First-principles data

At the rev-vdW-DF2 level, an ordered monolayer of the carboxylic acid C11H5F17O2 (R-COOH → RCOO* + H*, R = 1H,1H,2H,2H-perfluorodecyl, H* on a surface anion) on bare monoclinic ZrO2(-111) (2.25 molecules per nm², 1 per cell) (remark: not checked against measurements) shows a grafting energy per molecule from the vapour onto the ungrafted surface (favourable when negative) of -2.95 eV and a monolayer formation energy per unit area from the uncoated surface and the gas (negative if favourable) of -6.6 eV/nm².